rhombohedral YRh2PdGa4(11-20) in R-3m (6.3 Å slab) was studied in DFT-r2SCAN, where its surface energy equals 1.36 J/m2. Within vdW-DF-cx, tetragonal Co6HfZr2Si6 in I4/mmm (remark: doubtful: it includes the strain energy of another functional's geometry) is found to have an energy of formation of -0.82 eV/atom. The (100) surface of Li2AcBS4 in I-42m (15.8 Å film) was studied in DFT-HSE06, where its surface energy equals 0.70 J/m2. Within DFT-r2SCAN, orthorhombic Ca3Pt2Au(010) in Cmmm (14.7 Å slab) is found to have a surface energy of 0.83 J/m2. Within PET-OMat-S (machine-learned potential), orthorhombic Ti3Ru2NiGa2Al in Amm2 is found to have a volume of 14.8 Å³/atom. BaCu2P4 in Fddd was studied in DFT-r2SCAN, where its density of states within about 0.4 eV of the Fermi level equals 0.148 states/eV per atom. cubic RhInBi in F-43m was studied in MS-PBEl, where its density of states within about 0.4 eV of the Fermi level equals 0.437 states/eV per atom. Within DFT-r2SCAN, a neutral In-on-Ca antisite (In_{Ca}) in tetragonal CaIn2Bi in P4/mmm (supercell size: 32 atoms) is found to have a density of states within about 0.4 eV of the Fermi level of 0.429 states/eV per atom.